We ran DFT (r2SCAN) on V3Mn8Ga [P3m1] and found that its N_3d(E_F) of V in states/(eV·V atom) is 0.90, its N_3d(E_F) of Mn in states/(eV·Mn atom) is 0.60, its N_4s(E_F) of Ga in states/(eV·Ga atom) is 0.034 and its N_4p(E_F) of Ga in states/(eV·Ga atom) is 0.15. We ran DFT (r2SCAN) on orthorhombic Co₂RhS₄ [Imma] and found that its antiferromagnetic ordering temperature is 242 K, its T_ord (mean field) is 326 K, its Θ_CW is -273 K, its magnon bandwidth W is 66 meV, its speed of the fastest magnons is 32 km s⁻¹ and its spin-wave velocity along the slowest direction is 26 km s⁻¹. We ran DFT (r2SCAN) on monoclinic In₅Pd₂Ti₄ [P2/m] and found that its N(E_F) is 0.33 per eV per atom. When triclinic CuO₉Se₃Sr₂ [P-1] is calculated with r2SCAN shifted to the HSE06 gap, the n_∞ is 1.80, the ε_inf is 3.24, the 589 nm refractive index is 1.83, the Δn(λ → ∞) is 0.057, the refractive-index anisotropy at 589 nm is 0.069 and the V_d is 37.